Calculated properties

Calculations on a Re-for-Hf substitution in baddeleyite-type HfO2 (charge-state-specific ground-state geometry) with r²SCAN (remark: the supercell may bias an open shell's anisotropy; not checked against measurements) yield a strain derivative of the formation energy in charge state 0 under tensile biaxial strain in the (001) plane of 64 meV/% and a strain derivative of the defect formation energy under uniaxial tension along [100], charge state 0 of -10 meV/%.

With DD-r2SCAN, we obtain for a Mn-for-Si substitution in beta-Si3N4 (charge-state-specific ground-state geometry) (remark: the supercell may bias an open shell's anisotropy; not checked against measurements) a strain derivative of the formation energy in charge state 0 under tensile biaxial strain in the (001) plane of -20 meV/%, a strain derivative of the defect formation energy for uniaxial stress along [100] (tensile strain positive), charge state 0, minimum over defect orientations of -17 meV/% and a strain sensitivity of the defect formation energy under [100] uniaxial tensile stress, signed maximum over orientations (q = 0) of 0 meV/%.